Q: What does vdW-DF-cx give for Zr3Ta6BC2 (C2/m) (remark: doubtful: it includes the strain energy of another functional's geometry)?
A: The heat of formation is -0.4 eV atom⁻¹.

Task: estimate the r²SCAN result for Ba2HgGe (Fm-3m) (on the lattice of Sr2HgGe) (remark: without LO-TO splitting).
Answer: highest phonon wavenumber at q = 0 (without LO–TO splitting) 125 1/cm

Task: estimate the PET-MAD-S 1.6 (machine-learned potential) result for PbCdSe2 (R-3m).
Answer: elastic constant C44 28.21 GPa, Poisson's ratio (Hill) 0.319, longitudinal wave speed c_L in a polycrystal 3.423 km s⁻¹, polycrystalline transverse sound velocity 1.765 km s⁻¹ and Debye temperature derived from elastic moduli 198.4 K

Task: estimate the r²SCAN result for YAuIn (P-62m) (at the lattice parameters of YPdIn).
Answer: average nearest-neighbor distance 2.886 angstrom and average Au-site bond length (first coordination sphere) 2.928 angstrom

Q: What does MACE-MPA-0 (machine-learned potential) give for ordered Hf2In0.5Al0.5 (P-6m2)?
A: The heat of formation is -0.2 eV atom⁻¹.

Task: estimate the GGA-PBEsol result for Pb3CdS2Se2 (R3m) (-1.5% uniaxial strain along [11-20]).
Answer: ΔE vs. the undeformed cell 1.015 meV/atom and stress along the uniaxial loading direction (positive for tension) -0.858 GPa

Task: estimate the rev-vdW-DF2 result for HfSn2Se6 (P-3m1) (remark: without LO-TO splitting).
Answer: highest phonon wavenumber at q = 0 (without LO–TO splitting) 247 1/cm

Q: What does HSE give for CuNbO3 (C2/m) (-2% biaxial strain parallel to (001))?
A: The first-shell Nb bond distance (max.) is 2.270 angstrom and the strain along the (001) plane normal is 0.752 %.

Task: estimate the r²SCAN result for CsCuS (Cmcm).
Answer: average volume per atom 37 Å³ per atom

Task: estimate the r2SCAN-L result for Ba2CaNbSe6 (C2/m) (remark: doubtful: it includes the strain energy of another functional's geometry).
Answer: heat of formation -1.5 eV atom⁻¹

Q: What does PET-MAD-S 1.6 (machine-learned potential) give for TiPtAl (P6_3/mmc) (-1.2% uniaxial deformation along [11-20]) (remark: without LO-TO splitting)?
A: The highest phonon wavenumber at q = 0 (without LO–TO splitting) is 347 1/cm.

Task: estimate the PET-OMat-S (machine-learned potential) result for La5YAl2C2 (I4/mmm).
Answer: Debye temperature derived from elastic moduli 295.7 K